Computed values

orthorhombic BaSbO2I [Cmcm]; r²SCAN+rVV10; formation enthalpy -2.1 eV/atom
orthorhombic ThFeC2 [Amm2]; r²SCAN; formation enthalpy -0.2 eV/atom
trigonal KBiCo2O6 [P312]; r²SCAN; formation enthalpy -1.3 eV/atom
ScHfF7 [P42nm]; r²SCAN; formation enthalpy -4.1 eV/atom
BaBe4Si3 [P4/mmm]; r²SCAN; formation enthalpy 0.1 eV/atom
monoclinic K2ZrO2(O2) [C2/c]; r²SCAN; formation enthalpy -2.3 eV/atom
tetragonal Ni6InSb [I4/mmm]; r²SCAN; formation enthalpy -0.1 eV/atom
monoclinic K2CeO3 [C2/m]; r²SCAN; formation enthalpy -2.6 eV/atom